* HfZr2Ni4Bi4 (Fmm2, No. 42), neutral nickel vacancy, pure-element reservoirs, 33-atom supercell: PET-OMat-S+D3(BJ) (machine-learned potential) E_f 1.15 eV
* MgHg2Zn2Se5 (I-4m2, No. 119): DFT (PBEsol) C13 47.96 GPa, C33 70.45 GPa, C44 24.69 GPa, νH 0.351, longitudinal sound velocity vl (polycrystalline) 3.593 km s⁻¹, transverse sound velocity vt of the polycrystalline aggregate 1.723 km s⁻¹
* TiMoAlN (P63mc), V substituting for Mo, 1 in 8: HSE06 hybrid DFT density of electronic states g(E) within roughly 0.4 eV on either side of the Fermi level 0.426 states/eV per atom
* (001) PtPd4Cu4 surface (I4/mmm, No. 139), 5.6 Å thick layer: HSEsol density of electronic states g(E) within roughly 0.2 eV on either side of the Fermi level 0.289 states/eV per atom
* B2 RhAl (Pm-3m, No. 221), lithium incorporated on the aluminum sublattice, site fraction 1/16: r2SCAN meta-GGA substitution energy E_sub 0.59 eV
* (110) B2 RhGa surface (Pm-3m, No. 221), 4.2 Å thick layer: MACE-MPA-0 (machine-learned potential) surface energy σ 1.31 J m⁻²
* tetragonal YNbO4 (I41/a, No. 88), iridium incorporated on the niobium sublattice, site fraction 1/8: DFT (PBEsol) calculated largest energy gap near the Fermi level 1.176 eV, calculated energy gap between occupied and unoccupied states 1.176 eV; vs experiment: undoped YNbO4 (C2/c): band gap 4.1 eV
* RbInBiH (P3m1): HSE06 hybrid DFT a-axis lattice constant 4.733 angstrom, length of lattice vector c 6.531 angstrom, crystallographic density Dx 5.377 g/cm³, mean nearest-neighbor separation 2.367 angstrom, average distance between each In atom and its closest neighbour 1.832 angstrom
* Zr2ZnSi (Amm2, No. 38): PET-OMat-S (machine-learned potential) (remark: without LO-TO splitting) ω_max(Γ) 342 1/cm
* IrCu3 (R-3m), (11-20) surface, 6.5 Å film: DFT-LDA density of electronic states g(E) within roughly 0.2 eV on either side of the Fermi level 0.825 states/eV per atom
* cotunnite HfO2 (Pnma), Cd substituting for Hf, 1 in 8: r2SCAN meta-GGA substitution energy E_sub 10.90 eV
* Y7Pd2S2 (Imm2, No. 44): r2SCAN meta-GGA ΔEf -1.13 eV atom⁻¹